compound & space group & system & functional & remark & result \\
\hline
monoclinic HfO$_2$ & P2$_1$/c, No. 14 & defect pair of Zr incorporated on the Hf sublattice and an O interstitial, charge +1, spin 1/2, about C1 symmetry, nucleus: Hf with 8 O at 2.06 to 2.58 Å, 2.58 Å from the atom with the most spin & PBEsol on HSE06 geometries & this charge is never the stable one & net spin on the atom (in its Voronoi cell) -0.003 electrons \\
4H-SiC & P6$_3$mc, No. 186 & defect pair of F incorporated on the C sublattice and Sc incorporated on the Si sublattice, 4H polytype, charge +1, spin 1/2, on the hexagonal site of C and the quasi-cubic site of Si, about Cs symmetry, nucleus: Si with 3 C at 1.85 to 1.86 Å, with the most spin & r2SCAN on HSE06 geometries & - & net spin on the atom (in its Voronoi cell) 0.437 electrons \\
diamond cubic Si & - & defect pair of substitutional Au and interstitial Cr, charge +1, spin 1, about C3v symmetry, nucleus: Si with 4 Si at 2.34 to 2.35 Å, 4.82 Å from the atom with the most spin, mean of 3 alike & PBEsol on HSE06 geometries & may be spin-contaminated & net spin on the atom (in its Voronoi cell) 0.010 electrons \\
ordered Hf$_{0.5}$Zr$_{0.5}$O$_2$ & Pc, No. 7 & defect pair of F incorporated on the O sublattice and Sc incorporated on the Hf sublattice, polar orthorhombic phase, Hf and Zr in alternate (001) planes, charge -1, spin 1/2, on the O site with 2 Hf and 1 Zr at a mean 2.11 Å, about C1 symmetry, nucleus: Zr with 7 O at 2.06 to 2.26 Å, 3.52 Å from the atom with the most spin & DD-PBE0 on HSE06 geometries & - & net spin on the atom (in its Voronoi cell) 0.022 electrons \\
bixbyite In$_2$O$_3$ & Ia$\bar{3}$, No. 206 & defect pair of Hf incorporated on the In sublattice and a vacant In site, charge -1, spin 1/2, on the In site with 6 O at a mean 2.18 Å and the In site with 6 O at a mean 2.19 Å, about C1 symmetry, nucleus: In with 6 O at 2.10 to 2.27 Å, 2.22 Å from the atom with the most spin & PBEsol on HSE06 geometries & this charge is never the stable one & net spin on the atom (in its Voronoi cell) -0.006 electrons \\
rock-salt MgO & - & defect pair of F incorporated on the O sublattice and interstitial H, charge +1, spin 1/2, about C3v symmetry, nucleus: F with 1 H at 1.98 Å and 3 Mg at 2.05 Å, part of the defect, 1.98 Å from the atom with the most spin & r2SCAN on HSE06 geometries & this charge is never the stable one & net spin on the atom (in its Voronoi cell) 0.049 electrons \\
rutile SnO$_2$ & - & defect pair of Al incorporated on the Sn sublattice and Ga incorporated on the Sn sublattice, charge -1, spin 1/2, about Cs symmetry, nucleus: Sn with 6 O at 2.06 to 2.10 Å, 3.69 Å from the atom with the most spin & DD-PBE0 on HSE06 geometries & - & net spin on the atom (in its Voronoi cell) 0.000 electrons \\
h-BN & P6$_3$/mmc, No. 194 & defect pair of C incorporated on the B sublattice and interstitial H, at the measured lattice, charge +1, spin 1/2, about C3v symmetry, nucleus: C with 1 H at 1.20 Å and 3 N at 1.43 Å, part of the defect, 1.2 Å from the atom with the most spin & r2SCAN on HSE06 geometries & this charge is never the stable one & net spin on the atom (in its Voronoi cell) 0.041 electrons \\
rutile TiO$_2$ & - & Tc incorporated on the Ti sublattice, charge 0, spin 3/2, about D2h symmetry, nucleus: Ti with 6 O at 1.93 to 2.00 Å, 3.57 Å from the atom with the most spin, mean of 4 alike & HSE & - & net spin on the atom (in its Voronoi cell) 0.013 electrons; net p spin on the atom (in its PAW sphere) 0.001 electrons; net d spin on the atom (in its PAW sphere) 0.013 electrons \\
HfSiO4 & I41/amd & Mn on Hf's site, charge -1, spin 2, about C2v symmetry, nucleus: Mn with 6 O at 1.97 to 2.22 Å, part of the defect and with the most spin & r2SCAN on HSE06 geometries & - & net spin on the atom (in its Voronoi cell) 3.796 electrons \\
bixbyite Y$_2$O$_3$ & - & Bi incorporated on the Y sublattice, charge +1, spin 1/2, on the Y site with 6 O at a mean 2.28 Å, about S6 symmetry, nucleus: Y with 6 O at 2.28 to 2.30 Å, 5.31 Å from the atom with the most spin, mean of 6 alike & HSE & this charge is never the stable one & net spin on the atom (in its Voronoi cell) 0.000 electrons \\
alpha-Al$_2$O$_3$ & - & defect pair of C incorporated on the O sublattice and Y incorporated on the Al sublattice, charge -1, spin 1/2, about C1 symmetry, nucleus: Y with 5 O at 2.07 to 2.29 Å and 1 C at 2.20 Å, part of the defect, 2.2 Å from the atom with the most spin & r2SCAN on HSE06 geometries & - & net spin on the atom (in its Voronoi cell) 0.070 electrons \\
alpha-quartz GeO2 & P3121 & Hf on Ge's site next to interstitial H, charge 0, spin 1/2, about C1 symmetry, nucleus: Hf with 4 O at 1.91 to 2.02 Å, part of the defect, 3.07 Å from the atom with the most spin & HSE & this charge is never the stable one & net spin on the atom (in its Voronoi cell) 0.057 electrons; net s spin on the atom (in its PAW sphere) 0.001 electrons; net p spin on the atom (in its PAW sphere) 0.003 electrons; net d spin on the atom (in its PAW sphere) 0.009 electrons \\
α-quartz SiO$_2$ & P3$_2$21, No. 154 & defect pair of N incorporated on the O sublattice and S incorporated on the O sublattice, charge 0, spin 1/2, about C1 symmetry, nucleus: Si with 3 O at 1.60 to 1.61 Å and 1 S at 2.09 Å, 4.33 Å from the atom with the most spin & PBEsol on HSE06 geometries & - & net spin on the atom (in its Voronoi cell) 0.015 electrons \\
cubic GaP & - & defect pair of Mg incorporated on the Ga sublattice and O incorporated on the P sublattice, charge -1, spin 1/2, about Cs symmetry, nucleus: P with 4 Ga at 2.36 to 2.38 Å, 2.38 Å from the atom with the most spin & PBEsol on HSE06 geometries & - & net spin on the atom (in its Voronoi cell) 0.044 electrons \\
zinc-blende InP & - & In on the P site, charge +1, spin 3/2, about Td symmetry, nucleus: In with 4 In at 2.84 to 2.85 Å, part of the defect and with the most spin & PBEsol on HSE06 geometries & - & net spin on the atom (in its Voronoi cell) 0.797 electrons \\